* NbTe2Cl6 (C2/m): HSE06 hybrid DFT calculated direct band gap 1.62 eV
* tetragonal ThTiO₄ (I4₁/a, No. 88): HSE06 hybrid DFT calculated direct band gap 5.62 eV, D_calc 7.33 g/cm^3, energy relative to competing phases 23 meV per atom
* orthorhombic K₃Mg₂Ti₂F₁₃ (Amm2, No. 38): r²SCAN+U calculated direct band gap 1.18 eV
* orthorhombic strontium metatantalate (SrTa₂O₆) (Cmcm, No. 63): HSE06 hybrid DFT calculated direct band gap 3.96 eV; vs measured: SrTa2O6 (orthorhombic, Pnma): band gap 4.4 eV
* orthorhombic Cs₃Tl₂Cl₅ (Cmmm, No. 65): HSE06 hybrid DFT calculated direct band gap 4.24 eV
* wolframite-type scandium tantalate (P2/c, No. 13): HSE06 hybrid DFT calculated direct band gap 5.84 eV, D_calc 6.91 g/cm^3, energy relative to competing phases -68 meV per atom
* orthorhombic potassium aurate (KAuO₂) (Pmmm, No. 47): HSE06 hybrid DFT calculated direct band gap 3.40 eV
* monoclinic MgBe₂H₆ (Cm, No. 8): r²SCANh calculated direct band gap 5.16 eV, D_calc 0.92 g/cm^3, energy relative to competing phases 83 meV per atom